compound, functional, remark, result
TaPt2/Ge(001) metal-semiconductor junction, r²SCAN, -, interfacial energy 1.07 J m-2
SnSb2Te4/Bi2Se3 heterobilayer, r2SCAN+rVV10, "unreliable, as it has next to no gap", binding energy E_b 15.95 meV Å⁻²; vdW gap width 3.404 Å; interface dipole energy -0.70 eV